r²SCAN run on alpha-aluminium oxide, gallium–oxygen complex (Ga_Al–Oᵢ), charge +1, C1 symmetry finished: O-O bond distance at the defect site = 1.351 Å, net μ_spin = 1 μ_B
r²SCAN run on m-zirconium oxide, chlorine–oxygen complex (Cl_O–Oᵢ), charge +1, at a 3-fold site of O, C1 symmetry finished: O-O bond distance at the defect site = 1.484 Å, net μ_spin = 0 μ_B